Crystal, Theory, Remark, Result
"crystalline TaTiC2 on a-ZrO2, with 2 interfacial O atoms per nm²", DFT (r2SCAN), a learned potential made the glass; this method failed its lab check, EWF 5.116 eV
Fm-3m Al(110) on Pbam PbZrO3(001), r2SCAN+rVV10, this method failed a lab check: work of separation, separation work 1.38 J m-2